First-principles data

compound & symmetry & method & mean fractional phonon linewidth ⟨Γ/ω⟩ at T = 300 K from vdW-corrected r²SCAN [%] \\
\hline
cubic cadmium polonide & F-43m, No. 216 & Boltzmann equation in r2SCAN+rVV10 & 3.1 \\